Calculated properties

r2SCAN on r2SCAN+rVV10 geometries predicts that 2H-MoSe2 (P63/mmc) with Sb on 1% of the Se sites (3.2×10²⁰ cm⁻³) (bulk layered crystal, periodic array of neutral dopants, at the undoped r2SCAN+rVV10 lattice, no spin-orbit coupling) (remark: not checked against measurements) has an E_c(0.25 of K→H) − E_CBM in the undoped host of 0.179 eV, a shift on doping of the conduction valley located 0.25 of the way from K to H relative to the conduction band minimum of 0.007 eV, a depth of the valence valley at K below the valence band edge in the undoped host of 0.323 eV and a doping-induced change in the K valence valley depth beneath the valence band top of -0.069 eV.